DFT-PBE gives FeAgC2O6 [R-3, #148] (remark: not the ground state) a lattice constant a of 4.842 Å, a c-axis lattice parameter of 16.67 Å, a calculated density of 4.177 g/cm³, an average nearest-neighbour interatomic distance of 1.491 Å, a minimum first-shell distance around Fe of 2.049 Å and a maximum first-shell bond length around iron of 2.049 Å.
DFT-r2SCAN gives Mn2PdCo3 [P3m1, #156] (+2.25% shear strain between [0001] and [11-20]) an electronic density of states near the Fermi level (within about 0.2 eV) of 0.886 states/eV per atom, a near-E_F spin polarization of -23.91 % and a largest on-site spin moment of 2.325 Bohr magnetons.
Experimentally, unstrained Co (P63/mmc) has a band gap of 0 eV (a metal, no gap). DFT-PBEsol predicts that hcp cobalt metal [P6_3/mmc, #194] (+1.2% biaxial strain in the (0001) plane) has a theoretical energy band gap of 0.00 eV.
DFT-PBE gives GaInY2O6 [P-6m2, #187] (remark: doubtful: it includes the strain energy of another functional's geometry) a ΔE_f of -2.64 eV/atom.